La2BeTiO6 in R-3
functional: HSE06
magnetic moment: 0.0 μB/atom

TiH in Cccm
functional: PBEsol
magnetic moment: 0.0 μB/atom

NaCaTiOsO6 in P21
functional: r2SCAN+U
magnetic moment: 0.0 μB/atom

LuPaPt2 in Amm2
functional: r²SCAN
magnetic moment: 0.0 μB/atom

BeTe2 in P-421m
functional: rev-vdW-DF2
magnetic moment: 0.0 μB/atom

CsRbNaP in F-43m
functional: r2SCAN+rVV10
magnetic moment: 0.0 μB/atom

CuTa2S6 in C2/m
functional: rev-vdW-DF2
magnetic moment: 0.0 μB/atom

K2UTcO6 in P-1
functional: r²SCAN
magnetic moment: 0.0 μB/atom

wurtzite-derived Zn3MoN4
functional: r²SCAN
magnetic moment: 0.0 μB/atom

Tl2Hg3Se4 in P2/c
functional: r2SCAN+rVV10
magnetic moment: 0.0 μB/atom

EuYb2P2 in P-3m1
functional: r²SCAN
magnetic moment: 1.4 μB/atom

Ti7O9 in C2/m
functional: r2SCAN+U
magnetic moment: 0.0 μB/atom

ZrGeTe in Pnma
functional: r²SCAN
magnetic moment: 0.0 μB/atom

Li2Mn4CdAs4 in Pmm2
functional: r²SCAN
magnetic moment: 0.0 μB/atom

TlMn3AlO8 in R3m
functional: r2SCAN+rVV10
remark: the magnetic order is undecided
magnetic moment: 0.7 μB/atom

Sr2MgPd2 in Immm
functional: r²SCAN
magnetic moment: 0.0 μB/atom

Ge4TeSe3 in Pm
functional: r2SCAN+rVV10
magnetic moment: 0.0 μB/atom

TlBiGeS4 in P21/c
functional: r2SCAN+rVV10
magnetic moment: 0.0 μB/atom

Cs2PdBrF3 in Amm2
functional: r2SCAN+rVV10
magnetic moment: 0.0 μB/atom

AgCd2InSe4 in Pmn21
functional: r2SCAN+rVV10
magnetic moment: 0.0 μB/atom

Li2Fe5O8 in C2/m
functional: r²SCAN
magnetic moment: 0.3 μB/atom

YZr2H7 in I41md
functional: r²SCAN
magnetic moment: 0.0 μB/atom

CrMnAs2 in P-3m1
functional: r²SCAN
magnetic moment: 1.7 μB/atom

HfZr2I6 in C2/m
functional: r2SCAN+rVV10
magnetic moment: 0.0 μB/atom